Simulation summary

According to DFT-PBEsol, VW$_3$C$_4$ [P6$_3$/mmc] has a crystal density of 13.47 g/cm3, a formation energy with respect to competing phases of 96 meV atom⁻¹ and a DOS at E$_F$ of 0.38 per eV per atom. According to DFT-r2SCAN, MgWN2 [R3m] has a crystal density of 10.02 g/cm3, a formation energy with respect to competing phases of 42 meV atom⁻¹ and a cohesive energy of the solid of 5.85 eV/atom. At the DFT-r2SCAN level, VMoC [Pnma] shows a crystal density of 7.60 g/cm3, a formation energy with respect to competing phases of 39 meV atom⁻¹, a cohesive energy of the solid of 6.36 eV/atom and a DOS at E$_F$ of 0.53 per eV per atom. At the r²SCAN+D4 level, Hf$_2$O$_2$N [Immm] shows a crystal density of 10.30 g/cm3 and a DOS at E$_F$ of 0.163 per eV per atom. According to DFT-r2SCAN, PbGd15O24 [P1] has a crystal density of 7.75 g/cm3 and a formation energy with respect to competing phases of 14 meV atom⁻¹. According to DFT-r2SCAN, Li$_2$BeO$_2$ [P2$_1$/c] has a crystal density of 2.37 g/cm3, a formation energy with respect to competing phases of 7 meV atom⁻¹ and a cohesive energy of the solid of 4.91 eV/atom. At the DFT-r2SCAN level, TaCoZn$_2$ [F-43m] shows a crystal density of 11.37 g/cm3, a cohesive energy of the solid of 3.92 eV/atom and a DOS at E$_F$ of 0.054 per eV per atom. According to r²SCAN+U, SnV$_9$O$_{25}$ [P-1] has a crystal density of 3.70 g/cm3 and a formation energy with respect to competing phases of 54 meV atom⁻¹.